Computed values

## amorphous SiO2 with 4.1 OH per nm², band of the scissor of CH2 bonded to C and N (mixed with the antisymmetric deformation of CH3 bonded to C; the higher in wavenumber of 2 such; one mode per cell) at the reacting site before the step O-H* + (O)2Hf(NEtMe)2* → (O)3Hf(NEtMe)* + HNEtMe (earlier: Hf(NEtMe)4 binds at O-H and loses NEtMe as HNEtMe, then the grafted group loses NEtMe as HNEtMe to another O-H), 1.5 nm² cell
PBEsol results
remark: such values missed their lab check in r2SCAN+rVV10; one small patch, and a learned potential made the glass
harmonic wavenumber: 1439 1/cm